Formula  Symmetry  lab value  Theory  Result
Li4Mn3HfS8  R-3m, #166  -  r2SCAN  mean Bader effective charge QB of Li 0.90 e; mean Bader effective charge QB of Mn 1.34 e; mean Bader effective charge QB of Hf 2.27 e; mean Bader effective charge QB of S -1.24 e
Ni3Mn2V(PO4)6  R3, #146  -  r2SCAN+U  3p-projected electron count per P site in the occupied bands 1.0; EF-referenced center of mass of the occupied P 3p partial DOS -5.48 eV; 2p-projected electron count per O site in the occupied bands 5.0; EF-referenced center of mass of the occupied O 2p partial DOS -3.44 eV
ordered HfSb0.5As0.5  R3m, #160  -  r2SCAN  αs (opaque sample) 47 %; fraction of daylight transmitted by a 10-nm-thick film 23 %; width of the hyperbolic frequency range 0.00 eV; average interband dielectric loss factor ε″ over the 800–2500 nm band 39
Hf2Co2Pt2ZnAl  P-4m2, #115  -  r2SCAN  EFG tensor eigenvalue Vzz for Co -0.26 ×10²¹ V/m²; EFG asymmetry parameter η at the Co site 0.69; magnitude of e²qQ/h at the Co site 2.61 MHz; highest zero-field quadrupole resonance frequency of the Co nuclei 0.531 MHz; EFG tensor eigenvalue Vzz for Zn 0.10 ×10²¹ V/m²; EFG asymmetry parameter η at the Zn site 0.57
NiPd3Zn  C2/m, #12  -  r2SCAN  Ni 3d PDOS at EF (states/eV/Ni atom) 0.85; Pd 4d PDOS at EF (states/eV/Pd atom) 0.38; Zn 3d PDOS at EF (states/eV/Zn atom) 0.008
RbTlSrCl6  P-31c  -  r2SCAN+rVV10  Tl–Cl nearest-neighbor distance 2.61 Å; Sr–Cl nearest-neighbor distance 2.89 Å; Rb–Cl nearest-neighbor distance 3.23 Å
CoNi5Al6  Cmmm, #65  -  r2SCAN  Co 3d PDOS at EF (states/eV/Co atom) 0.42; Ni 3d PDOS at EF (states/eV/Ni atom) 0.41; Al 3p PDOS at EF (states/eV/Al atom) 0.21
C16H20Co3N14O12  P-1  -  r2SCAN+rVV10  conduction-band effective mass 17.00 m_0
Ba2Pt4Ga3Ge  P-4m2  -  r2SCAN  C_abs/V of a small sphere in water (400–700 nm) 26 μm²/μm³; C_abs/V of a small sphere in water (700–1350 nm) 5.0 μm²/μm³
TaNi12Si3  P4/mmm, #123  -  r2SCAN  width of the hyperbolic frequency range 0.00 eV; average interband dielectric loss factor ε″ over the 800–2500 nm band 48
ZrPdGa2  Cmcm, #63  -  r2SCAN  ε2^inter(0.5 eV) 14; ε2^inter(0.75 eV) 17; ε2^inter(1 eV) 22; ε2^inter(1.25 eV) 33; ε2^inter(1.5 eV) 29; ε2^inter(2 eV) 20
ordered HgBr0.5Cl0.5  I4mm, #107  -  r2SCAN+rVV10  mean Bader effective charge QB of Hg 0.49 e; mean Bader effective charge QB of Br -0.43 e; mean Bader effective charge QB of Cl -0.55 e
zirconium trisulphide (ZrS3)  Cmcm, #63  ZrS3 (ZrSe3 type, P21/m): optical gap = 2.2 eV (optical absorption)  HSE06  calculated energy gap 1.8 eV
Hf3Ni2RhAl3  P-62m, #189  -  r2SCAN  ħω_p 3.63 eV; rms Fermi velocity ⟨v_F²⟩^(1/2) 4.11 ×10⁵ m/s; electrical resistivity times electron MFP 15.6 ×10⁻¹⁶ Ω m²; smallest principal plasma frequency 2.26 eV; largest intraband plasma frequency 5.42 eV; ρλ along the most favorable axis 6.97 ×10⁻¹⁶ Ω m²
V3O5F  Pc, #7  -  HSE06  calculated energy gap 1.7 eV
Ba2HfMoO6  I4/mmm  -  r2SCAN+U  electron effective mass in the ab plane 0.44 m_0